{"formula": "LiRh3", "sg": "#44", "xc": "LAK", "remark": "not checked against measurements", "Fermi surface area summed over both spins [Å⁻²]": 47.1, "mean Fermi velocity [×10⁵ m/s]": 5.98, "density of states at the Fermi level [states/(eV atom)]": 0.770}
{"formula": "Lu2Ni2Al", "sg": "#71", "xc": "LAK", "remark": "not checked against measurements", "Fermi surface area summed over both spins [Å⁻²]": 22.4, "mean Fermi velocity [×10⁵ m/s]": 5.43, "density of states at the Fermi level [states/(eV atom)]": 0.494}